Computed values

Task: estimate the BLYP result for the (11-20) surface of GeSi6C (R3m) (9.2 Å film).
Answer: electronic density of states near the Fermi level (within about 0.2 eV) 0.258 states/eV per atom

Q: What does DFT (r2SCAN) give for VAl12(001) (Im-3) (3.8 Å film)?
A: The electronic density of states near the Fermi level (within about 0.2 eV) is 0.386 states/eV per atom and the largest atomic spin magnetic moment is 2.491 μB.

Task: estimate the DFT (PBEsol) result for rocksalt AmP(001) (8.4 Å film) (remark: doubtful).
Answer: electronic density of states near the Fermi level (within about 0.2 eV) 1.419 states/eV per atom

Task: estimate the DFT (LDA) result for Co3PtPd(11-20) (R3m) (5.3 Å film).
Answer: electronic density of states near the Fermi level (within about 0.2 eV) 1.187 states/eV per atom, spin polarization P close to the Fermi level -80.07 % and largest atomic spin magnetic moment 2.022 μB

Task: estimate the hybrid DFT (HSE06) result for Nb(10-10) (P63/mmc) (9.4 Å film).
Answer: electronic density of states near the Fermi level (within about 0.2 eV) 0.896 states/eV per atom

Task: estimate the DFT (PBEsol) result for IrRh2Pt (P4/mmm).
Answer: electronic density of states near the Fermi level (within about 0.2 eV) 1.063 states/eV per atom, mean Fermi speed 4.787 10⁵ m/s, Hill-averaged shear modulus G_H 168.9 GPa, polycrystalline Young's modulus (Hill) 429.8 GPa, elastic constant C11 585.9 GPa and elastic constant C12 148.5 GPa

Task: estimate the N12 result for Ru4RhAl5(101) (P4/m) (10.8 Å film).
Answer: electronic density of states near the Fermi level (within about 0.2 eV) 0.835 states/eV per atom

Task: estimate the vdW-DF-cx result for L1₂-ordered Pd3Ag(111) (9.0 Å film).
Answer: electronic density of states near the Fermi level (within about 0.2 eV) 1.248 states/eV per atom

Task: estimate the DFT (r2SCAN) result for β1-Ni3Si(311) (6.3 Å film).
Answer: electronic density of states near the Fermi level (within about 0.2 eV) 0.902 states/eV per atom

Q: What does DFT (PBEsol) give for HgAsP(11-20) (R3m) (3.5 Å film)?
A: The electronic density of states near the Fermi level (within about 0.2 eV) is 0.413 states/eV per atom.

Task: estimate the r²SCAN+D3(BJ) result for a free-standing 2D crystal of Bi3Te4 (R-3m) (1 layer).
Answer: electronic density of states near the Fermi level (within about 0.2 eV) 0.481 states/eV per atom

Task: estimate the hybrid DFT (HSE06) result for Ca3Cu4Si2(010) (C2/m) (6.0 Å film).
Answer: electronic density of states near the Fermi level (within about 0.2 eV) 0.513 states/eV per atom